DFT results

[r2SCAN] zinc blende Al₀.₆₇Sc₀.₃₃N doped with 16.7% In on the cation sites, stress-free, Al₂₄Sc₁₆In₈N₄₈ SQS supercell, one configuration (remark: not checked against measurements): total energy relative to the wurtzite structure = 92.3 meV per formula unit
[PBEsol] rock-salt AlN doped with 16.7 at.% Sc (cation basis), stress-free, Al₄₀Sc₈N₄₈ SQS supercell, one configuration (remark: the same calculation in r2SCAN+rVV10 missed its lab check): total energy relative to the wurtzite structure = 118.4 meV per formula unit
[r2SCAN+rVV10] rock-salt GaN doped with 20.8 at.% Sc (cation basis), stress-free, Ga₃₈Sc₁₀N₄₈ SQS supercell, one configuration (remark: this method missed its lab check): total energy relative to the wurtzite structure = 532.3 meV per formula unit
[r2SCAN+rVV10] h-BN-like GaN with 25% Y substitution on the cation sublattice, layers constrained to be planar, stress-free, Ga₃₆Y₁₂N₄₈ SQS supercell, one configuration (remark: not checked against measurements): total energy relative to the wurtzite structure = 311.1 meV per formula unit
[LDA] (Mg, Ti) co-doped layered hexagonal GaN with 4.17% Mg and 4.17% Ti on the cation sites, layers held flat, stress-free, Ga₄₄Mg₂Ti₂N₄₈ SQS supercell, one configuration (remark: not checked against measurements): total energy relative to the wurtzite structure = 417.3 meV per formula unit
[HSE06 on r2SCAN+rVV10 geometries] zinc blende GaN doped with 41.7% Sc on the cation sites, stress-free, Ga₂₈Sc₂₀N₄₈ SQS supercell, one configuration (remark: not checked against measurements): total energy relative to the wurtzite structure = 99.1 meV per formula unit
[r2SCAN+rVV10] zinc blende GaN with In on 16.7% of the cation sites, stress-free, one quasi-random Ga40In8N48 cell (remark: not checked against measurements): total energy relative to the wurtzite structure = 15.1 meV per formula unit
[r2SCAN] zinc blende Al₀.₆₇Sc₀.₃₃N doped with 8.33% Lu on the cation sites, stress-free, Al₂₈Sc₁₆Lu₄N₄₈ SQS supercell, one configuration (remark: not checked against measurements): total energy relative to the wurtzite structure = 128.0 meV per formula unit